Calculated properties

V_Si with 2 H atoms added, near the interface of Si4O5N2 on Si(001), located in Si, interface 1 at a distance of 1.0 Å
functional: r2SCAN meta-GGA
remark: one site in one model; this method missed its lab check
Si-H bond length (charge state 0): 1.484 Å
harmonic Si-H stretch wavenumber (charge state 0): 2211 cm-1
anharmonic Si-H stretch wavenumber (charge state 0): 2145 cm-1
harmonic Si-D stretch wavenumber (charge state 0): 1591 cm-1
anharmonic Si-D stretch wavenumber (charge state 0): 1557 cm-1